Simulation summary

A dilute S dopant in Al20 Sc1 V2 (Fd3̄m) was studied in r2SCAN (remark: it replaces Al; with a chemical potential of 0.0 eV for the replaced atom), where its enthalpy of solution from the pure element equals -0.29 eV. Within r2SCAN, a dilute S solute in Cu (Fm-3m) (remark: it replaces Cu) is found to have an enthalpy of solution from the pure element of 0.68 eV, a dissolution energy at saturation of 1.35 eV, a volume change of 3.8 Å³ per solute atom and an E_bind of the solute with its most strongly bound neighboring vacancy of 0.40 eV. Within r2SCAN, a dilute Pd dopant in Ag1 Mg1 Y1 (P6̄2m) (remark: it replaces Ag; with a chemical potential of -0.63 eV for the replaced atom) is found to have an enthalpy of solution from the pure element of -1.84 eV. Within r2SCAN, a dilute Ag dopant in CrSi2-type tantalum digermanide (remark: it replaces Ge; with a chemical potential of 0.0 eV for the replaced atom) is found to have an enthalpy of solution from the pure element of 0.90 eV. A dilute Si dopant in Ca5 Zn3 (I4/mcm) was studied in r2SCAN (remark: it replaces Zn; with a chemical potential of -0.51 eV for the replaced atom), where its enthalpy of solution from the pure element equals -1.39 eV. A dilute Co solute in HfAl4C4 (P-3m1) was studied in r2SCAN (remark: it replaces Al; with a chemical potential of -0.39 eV for the replaced atom), where its enthalpy of solution from the pure element equals 1.91 eV. A dilute Ta solute in Ti5MoN6 (C2/m) was studied in r2SCAN (remark: it replaces Mo; with a chemical potential of 0.0 eV for the replaced atom), where its enthalpy of solution from the pure element equals -1.61 eV. Within r2SCAN, a dilute Al solute in Hf2TiN2 (C2/m) (remark: it replaces Ti; with a chemical potential of -0.54 eV for the replaced atom) is found to have an enthalpy of solution from the pure element of 1.12 eV. Within r2SCAN, dilute B_N in Al1 N2 Ti1 (P4/mmm) (remark: with a chemical potential of -2.84 eV for the replaced atom) is found to have an enthalpy of solution from the pure element of -0.11 eV. Within r2SCAN, a dilute Zn solute in AuCu3-type YTl3 (Pm-3m) (remark: it replaces Tl; with a chemical potential of -0.07 eV for the replaced atom) is found to have an enthalpy of solution from the pure element of 0.18 eV. Within r2SCAN, a dilute Al dopant in stannite-type Cu₂HgSnSe₄ (remark: it replaces Sn; with a chemical potential of -0.57 eV for the replaced atom) is found to have an enthalpy of solution from the pure element of -1.88 eV. Within r2SCAN, a dilute Se dopant in C2 Mo1 Y1 (Pnma) (remark: it replaces C; with a chemical potential of 0.0 eV for the replaced atom) is found to have an enthalpy of solution from the pure element of 0.12 eV. Within r2SCAN, a dilute Al dopant in cubic dititanium carbide (remark: it replaces Ti; with a chemical potential of 0.0 eV for the replaced atom) is found to have an enthalpy of solution from the pure element of 1.24 eV. Within r2SCAN, a dilute Sb dopant in L21 Co₂FeSi (remark: it replaces Si; with a chemical potential of -1.23 eV for the replaced atom) is found to have an enthalpy of solution from the pure element of 1.23 eV. Within r2SCAN, a dilute S solute in Heusler Co2MnSi (Fm-3m) (remark: it replaces Si; with a chemical potential of -1.51 eV for the replaced atom) is found to have an enthalpy of solution from the pure element of 0.61 eV. Within r2SCAN, dilute Mg_W in epsilon-ditungsten carbide (remark: with a chemical potential of 0.0 eV for the replaced atom) is found to have an enthalpy of solution from the pure element of 0.01 eV.